DFT-r2SCAN run on BaZrO3 (Pm-3m), cleavage fracture on (110) planes, Pm-3m perovskite, cleavage through an atomic plane with its atoms shared between the two fracture surfaces, O termination on both (remark: not checked against measurements; this cut was chosen for its relaxed work, and a flat one may break fewer bonds) finished: rigid work of separation (both faces together, unrelaxed) = 4.62 J/m², peak traction (in rigid separation) = 28.7 GPa, opening at the peak traction = 0.6 Å, rigid work of separation per broken bond = 0.90 eV
RPBE on rescaled r2SCAN geometries run on PdSi (Pnma), cleavage fracture on (100) planes, isostructural with MnP, b axis shortest and c longest, split between layers 0.83 Å apart to give two silicon-terminated surfaces (remark: not checked against measurements) finished: rigid work of separation (both faces together, unrelaxed) = 2.80 J/m², peak traction (in rigid separation, estimated at r2SCAN's peak opening) = 21.8 GPa
DFT-r2SCAN run on TaC (Fm-3m), cleavage fracture on (111) planes, complementary C- and Ta-terminated surfaces, initial interplanar distance 1.29 Å at the cleavage plane (remark: not checked against measurements; r2SCAN probably overstates the clean faces' magnetism) finished: rigid work of separation (both faces together, unrelaxed) = 10.14 J/m², peak traction (in rigid separation) = 70.4 GPa, opening at the peak traction = 0.67 Å, rigid work of separation per broken bond = 1.82 eV